Q: What does r2SCAN+rVV10 give for ZrNa2Cl6 (space group R-3)?
A: The formation energy relative to the convex hull is 0.0 meV per atom, the energy of cohesion is 3.97 eV per atom and the mass density is 2.53 g/cm^3.
In experiments on ZrNa2Cl6 (P-3m1), the density is 2.34 g/cm³.

Q: What does r2SCAN with HSE06 band edges give for a native As interstitial (As_i) in Al2GaAs3 (space group Cc) (in the growth environment that most promotes this defect) (remark: further charges may be stable)?
A: The E_form (E_F at midgap) is 3.70 eV.

Q: What does HSE06 give for Sc on Hf's site next to Sn on Hf's site in monoclinic HfO2 (space group P21/c)?
A: The (0/2+) transition level above the valence band is 0.19 eV, the (0/2+) transition level below the conduction band is 5.50 eV, the (1−/0) acceptor level above the valence band is 0.55 eV, the (1−/0) acceptor level below the conduction band is 5.14 eV, the (3−/1−) transition level above the valence band is 4.68 eV and the (3−/1−) transition level below the conduction band is 1.00 eV.

Q: What does HSE06 give for a F substitutional on O (FO) in GaCuSr2O3S (space group P4/nmm) (on the 2c site with fractional coordinates (0.25, 0.25, 0.57))?
A: The (0/1+) donor level above the valence band is 2.04 eV and the (0/1+) donor level below the conduction band is 0.02 eV.

Task: estimate the HSE06 result for the (110) Mo2Ca3O7 surface (space group Cc) (top layer O (out of CaO), then Ca (out of CaO) and MoO2, from the bulk band edges).
Answer: electron affinity (EA) 2.22 eV

Q: What does r²SCAN give for the (110) Al8Cr4Dy surface (space group I4/mmm) (top layer 2 Al, then 2 Al and DyCr2)?
A: The vacuum work function is 4.55 eV.

Task: estimate the r2SCAN with HSE06 band edges result for Li on Ca's site in CaAg2O4 (space group I41/a) (remark: further charges may be stable).
Answer: (1−/0) acceptor level above the valence band 0.55 eV and (1−/0) acceptor level below the conduction band 1.93 eV

Task: estimate the HSE06 result for Al on Zr's site next to Mg on Zr's site in monoclinic ZrO2 (space group P21/c) (remark: the host may rearrange around Al_Zr–Mg_Zr(+2); shallow levels aren't counted).
Answer: max. stable charge state 2 e

Q: What does r2SCAN with HSE06 band edges give for antisite Ti on the Sn sublattice (TiSn) in SnTiBa2O6 (space group Fm-3m) (remark: further charges may be stable)?
A: The (0/2+) transition level above the valence band is 0.59 eV, the (0/2+) transition level below the conduction band is 3.89 eV, the (1−/0) acceptor level above the valence band is 3.71 eV, the (1−/0) acceptor level below the conduction band is 0.77 eV, the (2−/1−) double acceptor level above the valence band is 3.90 eV and the (2−/1−) double acceptor level below the conduction band is 0.58 eV.

Task: estimate the r²SCAN result for a neutral vacant S site (VS) in In2ZnCu2S5 (space group Cm) (lattice site 2a (0.7 0 0.98), μ_S at the S-rich limit).
Answer: ΔE_f 2.16 eV

Q: What does r²SCAN give for the (011) surface of Gd2Cu(SO4)2(TeO3)2 (space group P-1) (ending in half a plane of O over O, half a plane of S, O, half a plane of O and Gd)?
A: The sphere-integrated magnetisation of the outermost gadolinium atoms is 6.84 Bohr magnetons and the sphere-integrated magnetisation of the outermost copper atoms is 0.67 Bohr magnetons.

Task: estimate the r2SCAN+rVV10 with HSE06 band edges result for a K substitutional on Ba (KBa) in BaLiAs (space group P-6m2) (in the growth environment that most promotes this defect).
Answer: E_form (E_F at midgap) 0.61 eV